When the Ne–Ti pair (neutral atoms, isolated) (lowest state found, referenced to the free atoms) is calculated with scalar-relativistic ωB97M-V (remark: not checked against measurements), the E_int at R = 2.6 Å is 0.225 eV and the E_int at R = 2.8 Å is 0.142 eV.
We ran r²SCAN+rVV10 on the reaction O-H* + Mo(NMe2)4 → O-Mo(NMe2)3* + HNMe2 (Mo(NMe2)4 = tetrakis(dimethylamido)molybdenum) on methylated amorphous SiO2 with 2.8 × 10¹⁴ Si-CH3/cm² and 1.4 × 10¹⁴ OH/cm² (SiOCH model) (A = 1.45 nm² per cell) (remark: one patch of a glass that a learned potential made; the slab may have a lower form) and found that its length of the new Mo-O bond in the product is 1.94 angstrom.
We ran ωB97X-D3(BJ) on gaseous In(acac) (name: (acetylacetonato)indium) and found that its zero point energy (ZPE) is 3.060 eV.
When BMe3 adsorbed on hydroxylated monoclinic HfO2(-111), with 2.3 terminal OH and 2.3 bridging OH per nm² (coverage 0.76 per nm², intact) is calculated with HSE06-D3//r²SCAN+rVV10 (remark: not checked against measurements), the ΔE_ads (negative means binding) is -1.04 eV.
When the gas-phase dissociative ionization e⁻ + Ga(NMe2) → Ga⁺ + NMe2 + 2 e⁻ is calculated with CCSD(T)//ωB97X-D3(BJ) (remark: not checked against measurements), the thermodynamic threshold (T = 0 K) is 9.16 eV.
When single Fe atom on bicrystalline freestanding monolayer h-BN, 21.8° tilt boundary, 5-7 ring structure with N-N bonds is calculated with r²SCAN+rVV10 (remark: not checked against measurements), the through-plane migration barrier across the sheet from the deepest site is 1.91 eV.
We ran HSE06 on r²SCAN geometries on an O atom (bonded to 3 In; 3.30 Å from the defect) at interstitial H (charge +1; as a hydroxyl; nearest metals Ga at 2.5 Å, Ga at 2.5 Å, In at 2.7 Å, In at 2.7 Å and In at 3.0 Å) in a-InGaZnO4 (cooling rate 3 K/ps) (remark: such values missed their lab check; a learned potential made the glass) and found that its C_Q (e²qQ/h) of ¹⁷O is 5.02 MHz.
We ran RPBE//r²SCAN+rVV10 on N/NiAl(110) with 13.0 N atoms nm⁻² adsorbed on the originally clean surface (surface area of 0.92 nm² per cell) (remark: a rebuilt layer, which a real surface needn't reach; r2SCAN+rVV10 missed its lab check on level shifts) and found that its WF is 4.15 eV and its ΔΦ relative to the unmodified surface is -0.47 eV.